DFT results

With DFT (PBEsol), we obtain for the F-doped (11-22)[1-100] symmetric tilt GB in hcp Ru (one solute atom per 0.95 nm²) (remark: only its sign in r2SCAN was checked against measurements) a Rice-Wang change in the work of separation per solute atom (negative if embrittling) (solute left where the cleavage finds it) of -4.01 eV.

With DFT (PBEsol), we obtain for S at the fcc Cu Σ13 (431)[-111] symmetric tilt boundary (one solute atom per 0.98 nm²) (remark: only its sign in r2SCAN was checked against measurements) a Rice-Wang change in the work of separation per solute atom (negative if embrittling) (solute at its most stable site on either fracture surface) of -1.35 eV.